First-principles data

When the Ga(010)–rutile-structured TiO2(100) interface is calculated with r2SCAN+rVV10 (remark: this method failed a lab check: a work of adhesion's change between two substrates), the work of separation is 0.82 J/m^2 and the Wad (capped at 2γ_metal) is 0.82 J/m^2.

When ZrRu(100) on NbP(001) is calculated with r2SCAN+rVV10 (remark: the work of separation and contact potential missed their lab checks), the work of separation is 4.08 J/m^2 and the contact potential difference is -0.51 eV.

When Y2SiO5(10-1) on CuRhO2(10-14) is calculated with r2SCAN+rVV10, the work of separation is 1.07 J/m^2 and the dipole-induced potential shift at the interface is -0.77 eV.

When Ia-3d Y3Al5O12(110) on Fm-3m Cs2GeF6(110) is calculated with r2SCAN+rVV10, the work of separation is 0.43 J/m^2.